Sc5In3N8 in Pmm2, +1.6% uniaxial strain along [010] by PW91 (remark: doubtful) → hole mass (harmonic mean over directions) 0.424 m_e
trigonal AlGaN₂ in #156 by PBE0 → calculated smallest direct gap 4.941 eV
monoclinic ZnPtZr₄ in #12, +1% uniaxial strain along [100] by PBEsol → density of states within about 0.2 eV of the Fermi level 0.698 states/eV per atom, energy relative to the unstrained cell 0.356 meV/atom, uniaxial stress, positive in tension 0.614 GPa
triclinic Si₉Ge₃N₁₆ in #1, -1% biaxial strain in the (100) plane by PET-OMat-S (machine-learned potential) → volume 11.0 Å³ per atom
tetragonal InSc₄N₅ in #87 by LAK (remark: doubtful: it includes the strain energy of another functional's geometry) → formation energy -1.65 eV per atom
TiVGeSi3 in C2, +1.6% uniaxial strain along [001] by PBE → volume 14.1 Å³ per atom
Co2Cu3Al2 in R3m, -0.5% biaxial strain in the (0001) plane by PBEsol → volume 11.9 Å³ per atom
monoclinic Ni₃IrGeSi₃ in #6 by PBE → mean distance from the Ir site to its 10 nearest neighbours 2.579 Å
1T-MoTe₂ by SevenNet-l3i5 (machine-learned potential) (remark: doubtful: it includes the strain energy of another functional's geometry) → energy relative to the P21/m structure 50.89 meV/atom
tetragonal FeAl₃Co₄ in #123, +3% biaxial strain in the (100) plane by EAM (force field) → energy relative to the unstrained cell 7.585 meV/atom, mean in-plane stress, positive in tension 3.081 GPa
tetragonal InCsCl₄ in #137, at 4 GPa by PBE (remark: doubtful) → hole mass (harmonic mean over directions) 1.159 m_e
monoclinic HgCd₇S₈ in #8, -2% biaxial strain in the (010) plane by CHGNet 0.3.0+D3(BJ) (machine-learned potential) → volume 25.1 Å³ per atom